With r2SCAN+rVV10, we obtain for acetone adsorbed on Ir(111), with a quarter layer of O in fcc hollows (2×2) (non-dissociative adsorption, θ = 0.98 nm⁻²) a closest bonding distance of adsorbate O to surface Ir of 2.12 Å, a largest Δr(C–O) upon adsorption of 0.026 Å and a largest Δd(C-C) on adsorption of -0.026 Å. Calculations on heavily fluorine-doped ZnO (P63mc, 6.25% of the oxygen replaced, 2.6×10²¹ dopant atoms/cm³) (neutral dopants in a periodic supercell, undoped r2SCAN lattice parameters, without SOC) with HSE06 on r2SCAN geometries (remark: not checked against measurements) yield an electron–dopant scattering potential (rms matrix element × cell volume) for states 0.60 Å⁻¹ apart and 1.05 eV from the band edge of 49 eV Å³. With DFT-r2SCAN, we obtain for the Nb vacancy on Al-terminated D022 Al3Nb(110) (most stable termination, unreconstructed) (remark: this method missed its lab check on pure metals' adatoms; a lower path may exist; may include the magnetism of the slab's underside; uses lower magnetic states in which it wasn't relaxed) a migration energy along [-110] of 4.46 eV, an effective diffusion barrier along [-110], formation energy plus migration barrier, stoichiometric crystal at 300 °C of 6.84 eV, a migration barrier perpendicular to [-110] of 4.46 eV and an Arrhenius activation energy for diffusion (formation + migration) at right angles to [-110], stoichiometric material at 300 °C of 6.84 eV. With r2SCAN-D4//ωB97X-D3(BJ), we obtain for GeClBr2 → GeBr2 + Cl (gas phase) (remark: not checked against measurements) a bond cleavage energy at 0 K of 2.21 eV. Calculations on the intrinsic (111) fault in a sphalerite-structure Al0.25In0.75As random alloy (segregation not included) with DFT-r2SCAN yield an out-of-plane expansion at the fault of 0.022 Å. With transition-state theory on r2SCAN+rVV10 (no better than guessing on published processes), we obtain for the initial uptake of tricarbonyl(trimethylenemethane)ruthenium after the inhibitor butylphosphonic acid (100 Pa; a full layer wherever it stays) on Si(100)-(2×1), with one H on each dimer atom versus amorphous SiO2 with 4.1 OH per nm² (precursor at 10 Pa) (remark: this method missed its lab check on sticking probabilities; first steps on ideal surfaces, not a film's selectivity; one patch of a glass that a learned potential made; the reference surface relaxed to a lower form; the slab has a lower form; this approach missed its lab check on selectivity; uptake on H-terminated Si is rough; uptake on SiO2 may be too high) a base-10 logarithm of the ratio of uptake rates on H-passivated Si versus SiO2 at 150 °C of 2.5, a base-10 logarithm of the ratio of uptake rates on H-passivated Si versus SiO2 at 250 °C of 2.5 and a base-10 logarithm of the ratio of uptake rates on H-passivated Si versus SiO2 at 350 °C of 2.0. Calculations on the gas-phase reaction Si(CH3)3(NHSi(CH3)3) + Si(CH3)(OSiH3)3 → Si(CH3)4 + Si(CH3)3(NHSi(OSiH3)3) (second reactant: a molecular model of a methyl; surface modeled: a low-k organosilicate) with ωB97M-V//ωB97X-D3(BJ) (remark: not checked against measurements) yield a reaction enthalpy ΔH_r (298 K) of -10.2 kJ mol⁻¹, a Gibbs free energy of reaction at 100 °C and 1 bar of -3.8 kJ mol⁻¹, a Gibbs free energy of reaction at 200 °C and 1 bar of -1.7 kJ mol⁻¹, a Gibbs free energy of reaction at 300 °C and 1 bar of 0.5 kJ mol⁻¹ and a Gibbs free energy of reaction at 400 °C and 1 bar of 2.7 kJ mol⁻¹. With ωB97M(2)//PBE0-D3(BJ), we obtain for the gas-phase reaction Ta(NEt)Br3 → Ta(NEt)Br2 + Br a BDE at 298 K of 412.8 kJ mol⁻¹. Calculations on the 12 O atoms (those within 4 Å of the defect) at an O vacancy (charge 0; the missing O was bonded to 3 Ga; nearest metals Ga at 1.6 Å, Ga at 1.6 Å, Ga at 2.4 Å, Ga at 3.2 Å and Zn at 3.4 Å) in non-crystalline In–Ga–Zn oxide with [In]:[Ga]:[Zn] = 1:2:1 with DFT-r2SCAN (remark: not checked against measurements; a learned potential made the glass) yield a mean O 1s ΔBE (initial state, same atoms, defective minus defect-free) of -0.02 eV. Calculations on V_O in amorphous Ga-Zn-O (Ga:Zn = 1:5 at. ratio) (N = 150 atoms, sample 1, E_F − E_CBM = 0, with respect to ½O2) with DFT-r2SCAN (remark: a learned potential made the glass; not checked against measurements; corrected for the glass's own relaxation) yield a formation energy of the most favorable site in the +2 charge state of 2.41 eV. With DFT-HSE06, we obtain for interstitial F in cubic Sc2O3 (space group Ia-3) (remark: a lower state may be missing; the guest may have taken a host atom's site; this method missed its lab check) a q_max (stable charge states) of 3 e. Calculations on gaseous Co(CO)3(NO) (partial pressure 10 Pa in 100 Pa of N2) with unimolecular rate theory on ωB97M(2)//PBE0-D3(BJ) (remark: the same calculation in ωB97M-V missed its lab check on main-group rates; far from the other functionals) yield a decadic logarithm of the maximum total rate coefficient for single-step unimolecular decomposition in s⁻¹ at 100 °C of -18.7, a decadic logarithm of the maximum total rate coefficient for single-step unimolecular decomposition in s⁻¹ at 200 °C of -10.8, a decadic logarithm of the maximum total rate coefficient for single-step unimolecular decomposition in s⁻¹ at 300 °C of -5.6, a decadic logarithm of the maximum total rate coefficient for single-step unimolecular decomposition in s⁻¹ at 400 °C of -2.1 and a lower bound on the temperature at which the total one-step unimolecular decomposition rate reaches 0.01 s⁻¹ of 405 °C. Calculations on NH2NH* → NH2* + NH* on Rh(211) with optB88-vdW//rev-vdW-DF2 (remark: not checked against measurements) yield a reaction energy at infinite separation of the adsorbed species of -1.55 eV. With PBEsol on r2SCAN geometries, we obtain for Mo substituting for Ti in amorphous Ti47N33O20 (avg. over sites) (remark: not checked against measurements; a learned potential made the glass; the electronic state varies in some hops; sites were chosen for an easy hop of the host's atom) an activation barrier for a jump into an adjacent vacant Ti site of 1.67 eV and an E_a(vacancy hop) − E_a(Ti self-hop), from barrier difference minus vacancy binding of 0.76 eV. With transition-state theory on r2SCAN+rVV10, we obtain for the reaction toluidine → C7H8N* + H* (by C-H scission; toluidine = p-toluidine) on W (110), bare (supercell area 1.13 nm², p_gas = 10 Pa) (remark: this method missed its lab check on sticking probabilities) a log10 of the site-normalised net rate (s⁻¹) at 150 °C, parallel reactions not considered of 4.4, a log10 of the site-normalised net rate (s⁻¹) at 250 °C, parallel reactions not considered of 4.3, a log10 of the site-normalised net rate (s⁻¹) at 350 °C, parallel reactions not considered of 4.3 and a log10 of the site-normalised net rate (s⁻¹) at 450 °C, parallel reactions not considered of 4.3. With PBE0-D3(BJ), we obtain for the gas-phase reaction GaH2(OEt) → GaH2 + OEt (remark: not checked against measurements) a BDE at 298 K of 371.5 kJ mol⁻¹ and a ΔS_rxn at 298 K and 1 bar of 167 J/(mol K). Calculations on the reaction Al(CH3)3* → Al(CH3)2* + CH3* on Al-terminated θ-CuAl2(001) precovered with 1.6 hfac per nm² (1.83 nm² cell, hfac: hexafluoroacetylacetonate) with harmonic transition-state theory on RPBE//rev-vdW-DF2 (remark: the barrier may be far too high, as the path may not begin at the reactant's lowest pose; the surface itself rearranges; the layer rearranges into a higher form than its reference, and a lower one may exist; may be too fast, as any rise to the separated fragments isn't counted) yield a decadic logarithm of the reactive sticking coefficient at 300 °C in the absence of blocking by the layer of -12.6. With r2SCAN-D4/SMD//B3LYP-D4, we obtain for the aqueous cleavage of the W-O bond of WO2(OH)-OWO2OH (a cluster model of WO3) by acetic acid (3 further explicit waters, etchant at 1 mol/L, a path on which the metal first binds the new group) (remark: this method missed its lab check; rough, as its top isn't a saddle; the metal has fewer neighbors than in many solids, so may react far more easily than its film; the metal may hold too few waters; ωB97M-V's barriers on metals are below measured ones; forms with a further bridge, which can be much lower, were left out) a Gibbs free energy barrier at 25 °C (largest rise from the reactants or any preceding minimum) of 48.5 kJ mol⁻¹ and a per-bond log10 TST rate (rate in s⁻¹) for 1 M etchant at T = 25 °C of 4.3. With DFT-r2SCAN, we obtain for an O atom (bonded to 3 Ga; 2.79 Å from the defect) at an O vacancy holding one H (charge +1; as H on metal; the missing O was bonded to 1 In and 2 Ga; nearest metals Ga at 1.8 Å, In at 2.0 Å, Ga at 2.7 Å, Ga at 3.0 Å and In at 3.2 Å) in amorphous In-Ga-O with In:Ga = 1:1 (remark: not checked against measurements; a learned potential made the glass; without the cell's charged background, about 0.2 eV higher per unit of positive charge; with the core hole its sign may differ) a ΔE_B(O 1s, initial state) with respect to the pristine-film O average of -0.13 eV and an initial-state O 1s core-level shift (CLS) from the same atom's binding energy in the pristine structure of 0.03 eV. Calculations on the reaction Ti(N(CH3)2)2Cl* → Ti(N(CH3)2)2* + Cl* on Al-terminated Al3Ti(110) with RPBE//rev-vdW-DF2 yield a transition-state energy relative to the adsorbed reactant of 0.39 eV. With LAK ΔSCF on r2SCAN geometries, we obtain for an In atom (with a share of the trapped electrons; neighbours O at 2.20, 2.28, 2.29 and 2.31 Å; nearest metal Zn at 2.73 Å; 1.7 Å from the defect) at an O vacancy holding one H (charge -1; as H on metal; the missing O was bonded to 3 In and 1 Zn; nearest metals In at 1.7 Å, Zn at 2.0 Å, Zn at 2.2 Å, Zn at 2.7 Å and Zn at 3.0 Å) in amorphous In-Zn oxide (In:Zn = 1:3) (remark: not checked against measurements; a learned potential made the glass; it may ionize in a larger cell; metals trap two of the electrons, and in HSE06 such forms are almost never as stable as charge +1; without the cell's charged background, about 0.2 eV higher per unit of positive charge) a XPS chemical shift ΔE_b of the In 3d level relative to its mean in the defect-free film of -0.34 eV. With DFT-PBEsol, we obtain for B in an interstitial position (B_i) in alpha-cobalt (in the lowest-energy configuration along its migration path) (remark: the same calculation in RPBE missed its lab check) a defect relaxation volume of 7.5 Å³. With HISS, we obtain for an undercoordinated Si atom with two Si neighbours and one O neighbour near the interface of an Al-doped HfO2/SiO2 stack on Si(001) (at a depth of 0.5 Å in Si, measured from interface 4 between its lower (001) face and SiO2) (remark: one site in one model; shallow levels aren't counted) a charge state of lowest formation energy with E_F at the silicon valence band edge of 1 e and an equilibrium defect charge for the Fermi level at E_C of Si of 0.00 e. With transition-state theory on optB88-vdW//r2SCAN+rVV10, we obtain for dicarbonyl(methylcyclopentadienyl)(nitrosyl)molybdenum adsorbed on a full inhibitor layer of acetic acid (bound by AcOH → C2H3O* + O* + ½ H2; 3.9 per nm²) on bare Mo(110) (1.54 nm² cell) (remark: not checked against measurements; with estimated vibrations) an Arrhenius desorption activation energy of the intact molecule at 250 °C of 0.78 eV, a base-10 logarithm of the rate constant for desorption of the intact molecule in s⁻¹ at 150 °C of 8.5, a base-10 logarithm of the rate constant for desorption of the intact molecule in s⁻¹ at 250 °C of 10.3 and a base-10 logarithm of the rate constant for desorption of the intact molecule in s⁻¹ at 350 °C of 11.5.